compound  symmetry  case  method  remark  result
C12H12Cl4N2Pt  P-1  -  DFT-PBEsol  -  electron effective mass m* 0.89 m0
MgRuIn  Amm2  biaxial ε_∥ = -1.2%, (001) plane  DFT-r2SCAN  doubtful: the average over energy may be far from the value at the Fermi level itself, and can even change the other way  mean density of states in a window of roughly ±0.2 eV centred on E_F 0.369 states/eV per atom